Computed values

compound; space group; system; lab value; method; remark; result
Ba9Sn5Br16; R-3m; wavelength: 555, thickness: 200; -; r2SCAN, for the best-conducting or the mean polarisation; above a zero of ε1 at 2.46 eV that is too damped to count; energy of the lowest plasmon for the best-conducting or the mean polarisation 18.53 eV
NiBe₃; No. 225; spin-orbit: if heavy; -; isotropic Eliashberg theory in r2SCAN; -; superconducting temperature by isotropic Eliashberg theory in r2SCAN, with any correction for spin-orbit coupling 1.8 K
FeB₂O₄; No. 82; -; -; DFT-HSE06; -; formation energy -2.22 eV/atom
ZrSiO4; I41/amd; temperature: 300; thermal conductivity 4.05 W/(m K) (zircon, single crystal, along c, 311 K, natural mineral, high vacuum apparatus); DFT-HSE06; -; lattice thermal conductivity along c at 300 K by the Boltzmann equation in HSE06 23.65 W/(m K)
Rb₂KBi₂ScS₆; No. 164; -; -; r2SCAN+rVV10; -; formation energy -1.28 eV/atom
Cs2TlAs3P4; Pnma; (001) surface; -; r2SCAN+rVV10; -; surface energy 0.24 J/m2
SmLu₂Bi₃; No. 164; -; -; DFT-r2SCAN; 4f moments left out; net magnetic moment 0.00 μB/atom
LiBeAl₃(NO₂)F₁₃; No. 160; -; -; DFT-HSE06; -; calculated band gap 5.21 eV